Calculated properties

| Crystal | Space group | Theory | Bulk modulus [GPa] | experimental value |
|---|---|---|---|---|
| hexagonal Mo3NaSi6N12 | P-62m, #189 | r²SCAN+rVV10 | 112 | - |
| trigonal Ba2BO3Br | P-3m1, #164 | r²SCAN+rVV10 | 52 | - |
| BaYScTe4 | Pnma | DFT (r2SCAN) | 44 | - |
| tetragonal Al16In15MoSb32 | P-42m, #111 | DFT (r2SCAN) | 50 | - |
| TiRuO3 | R-3 | r²SCAN+U+rVV10 | 243 | - |
| tetragonal Mg3Ca3Ag4Li2F18 | P4/mmm, #123 | r²SCAN+rVV10 | 87 | - |
| trigonal In3AsSe2 | P3m1, #156 | r²SCAN+rVV10 | 34 | - |
| ZrSiSe | Pnma | r²SCAN+rVV10 | 115 | ZrSiSe (tetragonal P4/nmm): bulk modulus = 80 GPa (298 K, Birch-Murnaghan fit, B0' = 16, high-pressure synchrotron XRD) |
| orthorhombic ordered Ba0.5Ca0.5O | Pnma, #62 | r²SCAN+rVV10 | 87 | - |
| Mn2Co11Pt7 | P-1 | DFT (r2SCAN) | 203 | - |
| monoclinic W8MnCu6PbO32 | C2, #5 | r²SCAN+U | 134 | - |
| tetragonal Co2PrGe2 | I4/mmm, #139 | DFT (r2SCAN) | 111 | - |